Computed values

Formula	Symmetry	System	Theory	Remark	Result
Hf₃Mo₃Sn₂	No. 155	-1.2% (112̄0) biaxial strain	PBEsol	-	density of states within about 0.2 eV of the Fermi level 0.929 states/eV per atom; energy relative to the unstrained cell 3.943 meV/atom; mean in-plane stress, positive in tension -3.009 GPa
ordered Mg₀.₅Zn₂.₅As₂	No. 111	-	revTPSS	doubtful	density of states within about 0.2 eV of the Fermi level 0.145 states/eV per atom
O₂RuS₂Sr₂	No. 44	(001)-plane biaxial strain: +2%, cell clamped out of plane	PBEsol	doubtful: the average over energy may be far from the value at the Fermi level itself, and can even change the other way	density of states within about 0.2 eV of the Fermi level 0.538 states/eV per atom
NiSi₂	No. 139	-	PBEsol	-	density of states within about 0.2 eV of the Fermi level 0.540 states/eV per atom; mean Fermi velocity 6.300 10⁵ m/s; energy relative to the fluorite structure 373.8 meV/atom
AgClPSb	No. 38	at 3 GPa	r2SCAN+rVV10	-	density of states within about 0.2 eV of the Fermi level 0.181 states/eV per atom
C₂VW	No. 25	+1% (001) biaxial strain	PBE	-	density of states within about 0.2 eV of the Fermi level 0.734 states/eV per atom; mean Fermi velocity 3.020 10⁵ m/s
PtCuAl	P3m1	on the lattice of NiCuAl	r2SCAN	-	density of states within about 0.2 eV of the Fermi level 0.422 states/eV per atom; mean Fermi velocity 7.676 10⁵ m/s
NbS₄Ti	No. 187	-	r2SCAN+rVV10	-	density of states within about 0.2 eV of the Fermi level 0.481 states/eV per atom
GeSb₂Te₄	No. 166	+1% (101̄0) biaxial strain	PBEsol	doubtful	density of states within about 0.2 eV of the Fermi level 0.327 states/eV per atom
MoNbS₄	No. 8	-	rev-vdW-DF2	-	density of states within about 0.2 eV of the Fermi level 0.506 states/eV per atom; shear modulus (Hill average) 36.22 GPa; Young's modulus (Hill average) 89.73 GPa; Poisson's ratio (Hill average) 0.239
Co₃Ni₃Pt₂	No. 115	-2% (001) biaxial strain	PBEsol	-	density of states within about 0.2 eV of the Fermi level 1.260 states/eV per atom; spin polarisation near the Fermi level -61.63 %; largest spin moment on one atom 1.728 μB; mean in-plane stress, positive in tension -6.197 GPa
CrO₆Sr₂Ti	No. 123	-	RPBE	-	density of states within about 0.2 eV of the Fermi level 0.321 states/eV per atom; spin polarisation near the Fermi level 99.99 %; largest spin moment on one atom 1.829 μB
CsS₂	No. 139	-	PBE	-	density of states within about 0.2 eV of the Fermi level 1.589 states/eV per atom; mean Fermi velocity 1.727 10⁵ m/s
PdSi₂Zr	No. 31	constrained to the ZrNiSi₂ lattice	PBE	-	density of states within about 0.2 eV of the Fermi level 0.252 states/eV per atom
CoPd₆Pt	No. 166	-	PBE	-	density of states within about 0.2 eV of the Fermi level 1.260 states/eV per atom; spin polarisation near the Fermi level -22.59 %; largest spin moment on one atom 2.179 μB
beta-Sn	I41/amd	-	r2SCAN	-	density of states within about 0.2 eV of the Fermi level 0.440 states/eV per atom; mean Fermi velocity 13.45 10⁵ m/s